DFT results

## N on O's site in amorphous In-Ga oxide (In:Ga = 1:2), at an O site originally bonded to Ga at 1.90 Å, Ga at 1.90 Å, Ga at 1.97 Å, In at 2.54 Å, Fermi level at the conduction band minimum, against ½N2 and ½O2
HISS results
remark: a learned potential made the glass; not checked against measurements, and a related check on crystals missed; a single hole may be bound too weakly; one site in one model
formation energy (charge 0): 4.90 eV

## C2 on Si-precovered (16.1 nm⁻²), Si-terminated CoSi2(111), 1.12 nm² cell
r²SCAN+rVV10//rev-vdW-DF2 results
remark: the same calculation in rev-vdW-DF2 missed its lab check on clean surfaces
formation energy (against CH4(g) and H2(g)): 5.50 eV
change in adsorption energy from the clean surface (positive if weaker): 1.10 eV

## interstitial molecular N2 in amorphous In-Ga-Zn-O with In:Ga:Zn of 1:1:2, at a site beside a void where it rests at charge 0 as an N2 molecule, with N bonded to no metal, and N bonded to no metal, Fermi level at the conduction band minimum, against N2 gas
DD-PBE0 results
remark: a learned potential made the glass; not checked against measurements; without dispersion; one site in one model
formation energy (charge 0): 0.96 eV

## F occupying the oxygen site in a-InGaZnO4 cooled from the melt at 3 K/ps, at an O site originally bonded to Ga at 1.88 Å, Zn at 2.02 Å, Zn at 2.10 Å, In at 2.29 Å, Fermi level at the conduction band minimum, against ½F2 and ½O2
HSE06 results
remark: a learned potential made the glass; not checked against measurements; one site in one model; the ion has left its site, so it's more like an interstitial near a neutral vacancy
formation energy (charge -1): 0.62 eV